{"compound": "ZrHfSi4", "space_group": "P2/c, no. 13", "method": "DFT (PBE)", "cell volume per atom [Å3/atom]": 16}
{"compound": "Zn2CdMgTe4", "space_group": "Pm, no. 6", "method": "PET-OMAD-S (machine-learned potential)", "Hill-averaged shear modulus GH [GPa]": 16.34, "polycrystalline Young's modulus (Hill) [GPa]": 43.34}
{"compound": "InSc3N4", "space_group": "C2/m, no. 12", "method": "DFT (PBEsol)", "distance from indium to the closest atom in its first coordination shell [Å]": 2.312, "first-shell In bond distance (max.) [Å]": 2.319}
{"compound": "AlMnLa2O6", "space_group": "C2/m, no. 12", "method": "SCAN", "remark": "doubtful: it includes the strain energy of another functional's geometry", "heat of formation [eV per atom]": -3.4}
{"compound": "Hf2CB", "space_group": "R-3m, no. 166", "system": "fixed Hf2CN cell", "method": "DFT (PBE)", "DOS near EF (about ±0.2 eV) [states/eV per atom]": 0.390, "average Fermi velocity [10⁵ m/s]": 6.129}
{"compound": "rhombohedral barium titanate", "system": "(0001)-plane biaxial strain: +2%", "method": "PET-OMat-S (machine-learned potential)", "energy difference ΔE with respect to the unstrained lattice [meV/atom]": 8.543, "mean in-plane stress (negative in compression) [GPa]": 4.784}
{"compound": "Li2KBN2", "space_group": "I4/mmm, no. 139", "system": "biaxially strained by +1.5% in the (110) plane, cell otherwise fixed", "method": "DFT-LDA", "average nearest-neighbor distance [Å]": 1.836, "distance from nitrogen to the closest atom in its first coordination shell [Å]": 1.339, "first-shell N bond distance (max.) [Å]": 1.339}
{"compound": "CdZnCl4", "system": "sheet", "method": "DFT (PBEsol)", "EA [eV]": 3.6}